Computed values

## Y4PtIn3 [P4/mmm], (110) surface, 5.0 Å film
HSE06 results
calculated band gap Eg: 0.00 eV

## Ta3Ru4Ga [C2/m]
HSE06 results
calculated band gap Eg: 0.00 eV

## AlCdSSb(11-20) slab [No. 160], 4.3-Å-thick slab
HISS results
calculated band gap Eg: 3.12 eV

## Hg3STe2(100) slab [No. 119], 4.5-Å-thick slab
N12-SX results
calculated band gap Eg: 1.53 eV

## Ag5MgSc4 [No. 123]
PBEsol results
calculated band gap Eg: 0.00 eV

## CrRh3(111) slab [No. 221], 6.5-Å-thick slab
LDA results
calculated band gap Eg: 0.00 eV

## Ge4Pt2Ta3Zr [No. 8]
r²SCAN+SOC results
calculated band gap Eg: 0.00 eV

## KLiSbTl(11-20) slab [No. 160], 7.1-Å-thick slab
HSE12 results
calculated band gap Eg: 0.82 eV

## Ca10N4SSe3 [No. 1]
vdW-DF2 results
calculated band gap Eg: 1.39 eV

## Au3La4Ru [No. 25]
HSE06 results
calculated band gap Eg: 0.00 eV

## AuBaGa2Mg(100) slab [No. 44], 11.1-Å-thick slab
HSE06 results
calculated band gap Eg: 0.00 eV

## Ag4Al3GaTe8 [No. 1]
HSE06 results
calculated band gap Eg: 1.68 eV